Calculated properties

We ran ωB97M-V//ωB97X-D3(BJ) on the gas-phase dissociation InCl2(NH3)⁻ → InCl(NH3)⁻ (as loosely held pieces) + Cl (remark: not checked against measurements) and found that its dissociation energy D_0 is 4.85 eV.
When the gas-phase dissociation GeH2(vinyl)⁻ → GeH(vinyl) + H⁻ is calculated with ωB97M-V//ωB97X-D3(BJ) (remark: not checked against measurements), the dissociation energy D_0 is 3.07 eV.
We ran ωB97M-V//ωB97X-D3(BJ) on the gas-phase fragmentation [YCl3(CO)]⁺ → [YCl3]⁺ + CO (remark: not checked against measurements) and found that its dissociation energy D_0 is 0.80 eV.
When the gas-phase dissociation TiCl4(OMe2)⁻ → TiCl3(OMe2)⁻ + Cl is calculated with ωB97M-V//ωB97X-D3(BJ) (remark: not checked against measurements; far from the other functionals), the dissociation energy D_0 is 4.24 eV.